DFT results

compound; case; method; remark; barrier height from the separately adsorbed reactants [eV]
the reaction CH3OH* + F* → CH3O* + HF* on Rh(111) precovered with 9.9 F per nm²; 1.01 nm² cell; rev-vdW-DF2; this method missed its lab check on clean surfaces' barriers; 0.75